Simulation summary

Calculations on a C atom (in C2H6N; bonded to 3 H and N; C-N 1.46 Å) of reacted Ta(NMe2)5 (split into C8H24N4Ta (on Mo and O) and C2H6N (on Mo)) on O(2×1)/Mo(110) with threefold-hollow adsorption at θ_O = 0.5 (coverage = 0.89/nm2) with PBEsol ΔSCF on r2SCAN+rVV10 geometries (remark: not checked against measurements; other products may be lower) yield a core-level C 1s binding-energy shift (relative to C bonded to 3 H and N in gaseous Ta(NMe2)5, after adding the adsorbate-free surface's work function) of -0.25 eV.